DFT results

YCu4Si2 (I4/mmm)
functional: PET-OMat-S (machine-learned potential)
remark: without LO-TO splitting
highest phonon wavenumber at q = 0 (without LO–TO splitting): 390 1/cm